## ferroelectric Pca2_1 Hf0.5Zr0.5O2(001) film sandwiched between Ti-terminated TiN(111) electrodes under short-circuit conditions, 8 cation planes thick, ordered alloy, rock-salt TiN strained to fit the film, abrupt single-domain model, polarization counted from cubic fluorite, polarized from bottom to top, with one added O atom between cation planes 1 and 2 from the bottom, one per 79 Å², neutral cell
r2SCAN+rVV10 results
remark: not checked against measurements; the film became distorted at an interface
uncorrected formation energy of the extra O referenced to O2 at 0 K: -2.72 eV
excess Bader electron count due to the defect, summed over the bottom electrode's own atoms: -0.02
electrons transferred from defect to top-electrode atoms (Bader): -0.04
Bader charge of the added O: -1.25 e